Computed values

Within GAM, C4Hf3V (Pm-3m, no. 221) is found to have a VRH Poisson's ratio of 0.207, a longitudinal wave speed c_L in a polycrystal of 6.366 km/s, a polycrystalline transverse sound velocity of 3.868 km/s and an elastic Debye temperature θ_D of 562.5 K.
Within PBEsol, Ag2TiZn (I4/mmm, no. 139) is found to have a VRH Poisson's ratio of 0.383.
HfMgPtRh (I-4m2, no. 119) was studied in PBEsol, where its VRH Poisson's ratio equals 0.339, its longitudinal wave speed c_L in a polycrystal equals 4.457 km/s, its polycrystalline transverse sound velocity equals 2.200 km/s and its elastic Debye temperature θ_D equals 291.3 K.
BaLa3Pd (Pm-3m, no. 221) was studied in PBEsol, where its VRH Poisson's ratio equals 0.413, its longitudinal wave speed c_L in a polycrystal equals 2.750 km/s, its polycrystalline transverse sound velocity equals 1.057 km/s and its elastic Debye temperature θ_D equals 105.4 K.
Within PBEsol, Sr2ZrAlO6 (Fm-3m) is found to have a VRH Poisson's ratio of 0.271, a longitudinal wave speed c_L in a polycrystal of 7.314 km/s, a polycrystalline transverse sound velocity of 4.101 km/s and an elastic Debye temperature θ_D of 587.4 K.
Within PBEsol, Ba2O6SnZr (Fm-3m, no. 225) is found to have a VRH Poisson's ratio of 0.251, a longitudinal wave speed c_L in a polycrystal of 6.531 km/s, a polycrystalline transverse sound velocity of 3.767 km/s and an elastic Debye temperature θ_D of 512.6 K.
Cd3MgSe4 (P-43m, no. 215) was studied in r2SCAN, where its VRH Poisson's ratio equals 0.359, its longitudinal wave speed c_L in a polycrystal equals 3.811 km/s, its polycrystalline transverse sound velocity equals 1.785 km/s and its elastic Debye temperature θ_D equals 196.4 K.
Within PBEsol, Mg2Sc6O (Fm-3m) is found to have a VRH Poisson's ratio of 0.231, a longitudinal wave speed c_L in a polycrystal of 6.363 km/s, a polycrystalline transverse sound velocity of 3.762 km/s and an elastic Debye temperature θ_D of 455.1 K.
Within PBEsol, CuNiY2 (Amm2, no. 38) is found to have a VRH Poisson's ratio of 0.350, a longitudinal wave speed c_L in a polycrystal of 4.295 km/s, a polycrystalline transverse sound velocity of 2.061 km/s and an elastic Debye temperature θ_D of 254.1 K.
InSiZr6 (Pm-3, no. 200) was studied in PBEsol, where its VRH Poisson's ratio equals 0.322, its longitudinal wave speed c_L in a polycrystal equals 4.958 km/s, its polycrystalline transverse sound velocity equals 2.541 km/s and its elastic Debye temperature θ_D equals 309.4 K.
MgSiF6 (magnesium hexafluorosilicate) (Fm-3m, no. 225) was studied in PBEsol, where its VRH Poisson's ratio equals 0.269, its longitudinal wave speed c_L in a polycrystal equals 7.402 km/s, its polycrystalline transverse sound velocity equals 4.161 km/s and its elastic Debye temperature θ_D equals 595.5 K.
TeV3 (Pm-3n, no. 223) was studied in r2SCAN, where its VRH Poisson's ratio equals 0.265, its longitudinal wave speed c_L in a polycrystal equals 6.454 km/s, its polycrystalline transverse sound velocity equals 3.648 km/s and its elastic Debye temperature θ_D equals 494.4 K.
Within r2SCAN, AlOY3 (Pm-3m, no. 221) is found to have a VRH Poisson's ratio of 0.246, a longitudinal wave speed c_L in a polycrystal of 5.759 km/s, a polycrystalline transverse sound velocity of 3.341 km/s and an elastic Debye temperature θ_D of 400.0 K.
Within LDA, rock-salt RbH (Fm-3m) is found to have a VRH Poisson's ratio of 0.223, a longitudinal wave speed c_L in a polycrystal of 3.099 km/s, a polycrystalline transverse sound velocity of 1.851 km/s and an elastic Debye temperature θ_D of 210.6 K.
Cs2SrZnBr6 (Fm-3m) was studied in PBEsol, where its VRH Poisson's ratio equals 0.319, its longitudinal wave speed c_L in a polycrystal equals 2.997 km/s, its polycrystalline transverse sound velocity equals 1.546 km/s and its elastic Debye temperature θ_D equals 158.9 K.
HfZr3O (Pm-3m) was studied in r2SCAN, where its VRH Poisson's ratio equals 0.266, its longitudinal wave speed c_L in a polycrystal equals 5.343 km/s, its polycrystalline transverse sound velocity equals 3.017 km/s and its elastic Debye temperature θ_D equals 376.9 K.
Within PBEsol, AgPtY2 (Amm2, no. 38) is found to have a VRH Poisson's ratio of 0.361, a longitudinal wave speed c_L in a polycrystal of 3.811 km/s, a polycrystalline transverse sound velocity of 1.776 km/s and an elastic Debye temperature θ_D of 211.0 K.
Within PBEsol, AgCs2F6Pb (Fm-3m, no. 225) is found to have a VRH Poisson's ratio of 0.369, a longitudinal wave speed c_L in a polycrystal of 3.490 km/s, a polycrystalline transverse sound velocity of 1.590 km/s and an elastic Debye temperature θ_D of 198.8 K.
Within r2SCAN, In2OY6 (Fm-3m, no. 225) is found to have a VRH Poisson's ratio of 0.274, a longitudinal wave speed c_L in a polycrystal of 4.407 km/s, a polycrystalline transverse sound velocity of 2.458 km/s and an elastic Debye temperature θ_D of 277.6 K.
Ba2LaO6Pd (Fm-3m, no. 225) was studied in PBEsol, where its VRH Poisson's ratio equals 0.349, its longitudinal wave speed c_L in a polycrystal equals 5.332 km/s, its polycrystalline transverse sound velocity equals 2.569 km/s and its elastic Debye temperature θ_D equals 346.2 K.
Within PBEsol, Mo2PtRh (Pmm2, no. 25) is found to have a VRH Poisson's ratio of 0.265, a longitudinal wave speed c_L in a polycrystal of 6.140 km/s, a polycrystalline transverse sound velocity of 3.471 km/s and an elastic Debye temperature θ_D of 470.8 K.
Within PBEsol, CHfZr3 (Pm-3m, no. 221) is found to have a VRH Poisson's ratio of 0.301, a longitudinal wave speed c_L in a polycrystal of 5.247 km/s, a polycrystalline transverse sound velocity of 2.799 km/s and an elastic Debye temperature θ_D of 348.8 K.
BaCuF3 (Pm-3m, no. 221) was studied in PBEsol, where its VRH Poisson's ratio equals 0.470.
CaIn3 (Pm-3m, no. 221) was studied in LDA, where its VRH Poisson's ratio equals 0.255, its longitudinal wave speed c_L in a polycrystal equals 3.492 km/s, its polycrystalline transverse sound velocity equals 2.004 km/s and its elastic Debye temperature θ_D equals 229.7 K.